Calculated properties

Formula; Symmetry; Functional; Elastic constant C44 [GPa]; Poisson's ratio (Hill average); Longitudinal speed of sound in a polycrystal [km/s]; Transverse speed of sound in a polycrystal [km/s]; Elastic Debye temperature [K]
intermetallic Sr2Al3Sn; R-3m, no. 166; MACE-MPA-0 (machine-learned potential); 29.79; 0.235; 4.467; 2.631; 297.0
Be2HgZnS4 (beryllium mercury zinc sulfide); R3m, no. 160; PET-MAD-S 1.6+D3(BJ) (machine-learned potential); 32.58; 0.297; 5.160; 2.772; 351.6